DFT results

Within r2SCAN meta-GGA, an O atom (bonded to 1 In, 1 Ga and 1 Zn; 3.84 Å from the defect) at an O vacancy holding two H (charge +2; as one H on metal and a hydroxyl; the missing O was bonded to 1 In, 1 Ga and 1 Zn; nearest metals In at 2.0 Å, Ga at 2.0 Å, Zn at 2.5 Å, Zn at 2.9 Å and Ga at 2.9 Å) in amorphous InGaZnO4 quenched at 3 K/ps (remark: not checked against measurements; a learned potential made the glass; without the cell's charged background, about 0.2 eV higher per unit of positive charge; with the core hole its sign may differ) is found to have an O 1s BE shift (initial state only) vs. mean O BE of the defect-free film of -0.35 eV and an initial-state chemical shift of the O 1s XPS binding energy from the same atom's defect-free value of 0.07 eV.